Simulation summary

r²SCAN+U+rVV10 gives Rb2WI2Br4 [I4/mmm] a density of 4.88 g/cm³ and an energy above competing phases of 2 meV/atom.
vdW-DF3-opt2 gives MgLaO [P4/nmm, tetragonal] a density of 5.24 g/cm³ and a states at Fermi level of 0.606 per eV per atom.
r²SCAN gives Co₃VTa₂ [P6₃/mmc, hexagonal] a density of 12.61 g/cm³, a cohesive energy of 5.98 eV/atom and a states at Fermi level of 0.865 per eV per atom.
r²SCAN gives BiTlP₂S₆ [P2₁, monoclinic] a density of 4.44 g/cm³, an energy above competing phases of -18 meV/atom and a cohesive energy of 3.32 eV/atom.
r²SCAN+rVV10 gives GaLi₂NaP₂ [I4̄2d, tetragonal] a density of 2.59 g/cm³, an energy above competing phases of 78 meV/atom and a cohesive energy of 3.04 eV/atom.
r²SCAN+rVV10 gives Sb₃AsTe₃ [R3m, rhombohedral] a density of 6.40 g/cm³, an energy above competing phases of 61 meV/atom, a cohesive energy of 2.74 eV/atom and a states at Fermi level of 0.027 per eV per atom.
r²SCAN+D4 gives OH2I2Cl [C2] (no spin) a density of 3.56 g/cm³.
r²SCAN+rVV10 gives TiBe2C2 [P-3m1] a density of 3.68 g/cm³, an energy above competing phases of 17 meV/atom, a cohesive energy of 6.19 eV/atom and a states at Fermi level of 0.08 per eV per atom.
r²SCAN+rVV10 gives Nowotny–Juza MgLiAs a density of 3.03 g/cm³, an energy above competing phases of -90 meV/atom and a cohesive energy of 3.05 eV/atom.
r²SCAN+rVV10 predicts that AgK₅P₂ [R3̄m, rhombohedral] has a density of 2.55 g/cm³, an energy above competing phases of 4 meV/atom and a cohesive energy of 2.25 eV/atom.
r²SCAN gives Fe₂CeSi₂ [I4/mmm, tetragonal] a density of 6.22 g/cm³, an energy above competing phases of -29 meV/atom, a cohesive energy of 5.04 eV/atom and a states at Fermi level of 0.53 per eV per atom.
rev-vdW-DF2 predicts that α-CsPbI3 [Pm-3m] has a density of 4.82 g/cm³ and an energy above competing phases of 64 meV/atom.